First-principles data

Compound	Case	Theory	Remark	Result
V_Si near the interface of SiO2 on a strain-relaxed Si0.5Ge0.5(001) substrate	0.8 Å into the Si0.5Ge0.5 from interface 2, at a site bonded to 1 Ge + 2 O + 1 Si	DFT-HSE06	one site in one model; one charge is only metastable; includes a wider rearrangement of the stack; this method missed its lab check	energy of the +2/+1 transition level relative to the valence-band edge of Si0.5Ge0.5 -0.30 eV; (+2/+1) charge transition level below the CBM of Si0.5Ge0.5 1.23 eV; thermodynamic transition level ε(+2/+1) relative to the valence band maximum of amorphous SiO2 3.96 eV; depth of the (+2/+1) defect level below the conduction band edge of amorphous SiO2 3.51 eV; energy of the +1/0 transition level relative to the valence-band edge of Si0.5Ge0.5 -0.21 eV; (+1/0) charge transition level below the CBM of Si0.5Ge0.5 1.14 eV
V_Si near the fully strained Si0.5Ge0.5/Si(001) heterointerface	in the Si0.5Ge0.5, 2.1 Å away from interface 1, site bonded to 1 germanium and 3 silicon atoms	HISS	one site in one model; the same calculation in HSE06 missed its lab check	energy of the 0/-1 transition level relative to the valence-band edge of Si0.5Ge0.5 0.49 eV; energy of the -1/-2 transition level relative to the valence-band edge of Si0.5Ge0.5 0.91 eV